GdAgHg7Cd3Te4Se8 [P1, No. 1], (010) surface plane by r²SCAN → surface energy per unit area 0.18 J/m2
Sc2Mg3Sn3 [P63/mcm, No. 193], (11-22) surface plane by r²SCAN → surface energy per unit area 0.85 J/m2
HgInAsSe [R3m, No. 160], (01-15) surface plane by r2SCAN+rVV10 → surface energy per unit area 0.61 J/m2
PbHg6Cd11Se6S12 [P1, No. 1], (1-10) surface plane by r2SCAN+rVV10 → surface energy per unit area 0.35 J/m2